Task: estimate the HISS result for an O vacancy with 2 of its neighboring O swapped for 2 N, near the a-Al2O3/a-In3GaZn2O8 interface (a-In3GaZn2O8 side of interface 1, d = 0.4 Å) (remark: one site in one model; the glass itself may hold the carrier; includes a wider rearrangement of the stack; the same calculation in HSE06 missed its lab check).
Answer: E_t − E_v (+1/0), a-In3GaZn2O8 2.73 eV

Q: What does TASK give for an O vacancy with 2 La occupying the place of 2 neighboring Hf in the interfacial region of amorphous HfO2 on amorphous In3GaZn2O8 (a-HfO2 side of interface 1, d = 0.1 Å) (remark: one site in one model; the same calculation in HSE06 missed its lab check)?
A: The E_t − E_v (+2/0), a-In3GaZn2O8 is 0.02 eV.